Calculated properties

- CaAsS3 (R-3, rhombohedral): DFT-LDA theoretical band gap 1.87 eV
- In2STe2 (Cc, monoclinic): DFT-LDA (remark: doubtful: it includes the strain energy of another functional's geometry) ΔEf -0.33 eV per atom
- gallium aluminum arsenide GaAl2As3 (Imm2, orthorhombic), at 2 GPa: HSE06 hybrid DFT theoretical band gap 2.06 eV
- BaPtZnIn (R3m), +1.5% uniaxial strain along [0001]: DFT-LDA volume 25.2 Å^3/atom
- lanthanum zinc nickel oxide La2ZnNiO6 (R-3, rhombohedral): r2SCAN+rVV10 ΔEf -2.62 eV per atom
- magnesium palladium silicide Mg2Pd3Si (R-3m, rhombohedral): r2SCAN meta-GGA unit cell dimension a 5.425 angstrom, lattice constant c 11.27 angstrom, density ρ 6.865 g/cm³, nearest-neighbor distance averaged over all atoms 2.563 angstrom, average bond length from Mg to its 16 closest atoms 3.059 angstrom
- SnCd2SSe2 (P3m1, trigonal): r2SCAN meta-GGA ΔEf -0.54 eV per atom
- ZnLiAsO4 (I-4, tetragonal), fixed LiZnPO4 cell: HSE06 hybrid DFT theoretical smallest direct gap 5.649 eV
- Ca2IrPt3 intermetallic (R-3m, rhombohedral): optB88-vdW ΔEf -0.91 eV per atom
- barium tungstate (I41/amd, tetragonal): vdW-DF3-opt1 volume 19.1 Å^3/atom
- LaYCo intermetallic (Immm, orthorhombic), at 6 GPa: r2SCAN meta-GGA volume 23.2 Å^3/atom
- Al2MgGeN4 (Pm, monoclinic): DFT (PBEsol) bulk modulus B 176 GPa